Computed values

We ran transition-state theory on CCSD(T)//PBE0-D3(BJ) on the gas-phase reaction AlCl2(StBu) → AlCl2(SH) + Me2C=CH2 (remark: not checked against measurements) and found that its log10 of the HPL rate constant k∞ in s⁻¹ at 200 °C is -9.4, its log10 of the HPL rate constant k∞ in s⁻¹ at 300 °C is -5.2 and its log10 of the HPL rate constant k∞ in s⁻¹ at 400 °C is -2.2.

When the reaction WF6 → WF5* + F* (opening one of the surface's Si-N bonds) on amorphous Si3N4 with 4.3 NH2 and 4.3 NH per nm² (1.16 nm² cell, gas at 10 Pa) is calculated with transition-state theory on r²SCAN+rVV10 (remark: this method missed its lab check on sticking probabilities; a higher saddle may lie on the way; an unconfirmed saddle; its edge-sharing tetrahedra may be unusually reactive; one patch of a glass that a learned potential made; the adsorbed molecule has a nearly broken bond; the slab has a lower form; with estimated vibrations), the activation energy for reaction out of the adsorbed state from the Arrhenius equation at 250 °C is 0.82 eV, the log10 of the first-order pre-exponential factor for reaction of the adsorbed species in s⁻¹ at 250 °C is 15.9, the log10 of the surface reaction rate constant relative to the adsorbed state, k in s⁻¹, T = 250 °C is 8.0 and the log10 of the gross forward rate per site in s⁻¹ at 250 °C, not corrected for the reverse reaction is 4.1.

When the P-vacancy pair (P_Si–v_C) in 4H-SiC (P6₃mc, hexagonal) (4H polytype, charge +2, spin 1/2, on the quasi-cubic site of C and the quasi-cubic site of Si, about C3v symmetry, nucleus: Si with 4 C at 1.87 to 1.88 Å, 5.16 Å from the atom with the most spin) is calculated with r²SCAN on HSE06 geometries (remark: the isotropic part lacks core polarization), the Fermi-contact hyperfine coupling a for silicon-29 is -36.0 MHz and the anisotropic ²⁹Si hyperfine constant b (A∥ = a + 2b) is -0.48 MHz.

We ran r2SCAN meta-GGA on Lu-substituted wurtzite Al₀.₆₇Sc₀.₃₃N (4.17% cation-site substitution) (stress-free, one quasi-random Al30Sc16Lu2N48 cell) (remark: not checked against measurements) and found that its lattice constant a is 3.293 Å and its unit-cell edge c is 5.017 Å.

We ran RPBE on r²SCAN geometries on Zn at an Ta site in a-Ta₂N (mean over sites) (remark: not checked against measurements; a learned potential made the glass) and found that its substitution energy with bulk Zn and bulk Ta as reference states is 1.51 eV.

When CH2CH(C)O adsorbed on Rh(211) is calculated with optB88-vdW//rev-vdW-DF2 (remark: the same calculation in rev-vdW-DF2 missed its lab check), the formation energy (gas-phase references: CH₄, H₂O, H₂) is 3.08 eV.

When a C atom (bonded to 3 H and N; one of 8 alike) of intact adsorbed Zr(NMe2)4 on bare, unpassivated amorphous InGaZnO₄ (coverage 0.86 per nm²) is calculated with r²SCAN ΔSCF on r²SCAN+rVV10 geometries (remark: not checked against measurements; one small patch, and a learned potential made the glass; partly dissociated, with a bond stretched by over 18%), the C 1s core-level shift relative to C bonded to 3 H and N in gas-phase Zr(NMe2)4 is 0.29 eV, the initial-state C 1s binding-energy shift vs. C bound to 3 H and N in Zr(NMe2)4(g) is 1.39 eV and the final-state (screening) part of the C 1s shift (relative to C bonded to 3 H and N in gaseous Zr(NMe2)4) is -1.10 eV.

When the gas-phase reaction GeCl2(OH2) → GeCl2 + H2O is calculated with PBE0-D3(BJ) (remark: not checked against measurements), the bond strength as the dissociation enthalpy at T = 298 K is 54.7 kJ mol⁻¹ and the molar reaction entropy Δ_rS_m at 298 K and 1 bar is 132 J/(mol K).